Computed values

| formula | space group | case | theory | result |
|---|---|---|---|---|
| monoclinic Ba2Ti2NF9 | P2, no. 3 | - | r²SCANh | volume 14.1 A^3/atom |
| rhombohedral LiFeO2 | R-3m, no. 166 | temperature: 300 | Boltzmann equation in PET-OMat, on a structure that the potential relaxed and DFT didn't | direction-averaged lattice thermal conductivity at 300 K from the phonon BTE with a machine-learning interatomic potential 6.70 W m⁻¹ K⁻¹; MLIP-BTE lattice thermal conductivity κL in the best-conducting direction at 300 K 8.23 W m⁻¹ K⁻¹; κL along the lowest-κ direction at 300 K (MLIP, BTE) 3.63 W m⁻¹ K⁻¹; max/min LTC anisotropy at 300 K (MLIP-BTE) 2.27; direction-averaged LTC in the isotopically pure limit at 300 K (MLP-based phonon BTE) 6.74 W m⁻¹ K⁻¹; MLIP-predicted mean relative line width of the phonon modes at 300 K from the Peierls-Boltzmann equation 4.97 % |